First-principles data

| Crystal | Case | Theory | Remark | Initial-state O 1s core-level shift (CLS) from the mean O binding energy in the defect-free film [eV] | Defect-induced initial-state shift in the O 1s binding energy of the same atom [eV] |
|---|---|---|---|---|---|
| amorphous InGaZnO4 (cooled at 3 K/ps) | O atom (bonded to 1 Ga and 2 Zn; 2.77 Å from the defect) at interstitial H (charge -1; as a hydroxyl; nearest metals Ga at 2.2 Å, In at 2.5 Å, Zn at 2.6 Å, Ga at 2.7 Å and Ga at 2.8 Å) | DFT-r2SCAN | not checked against measurements; a learned potential made the glass; it may ionize in a larger cell; metals trap two of the electrons, and in HSE06 such forms are almost never as stable as charge +1; includes a lasting rearrangement of the glass; without the cell's charged background, about 0.2 eV higher per unit of positive charge; with the core hole its sign may differ | -0.33 | 0.10 |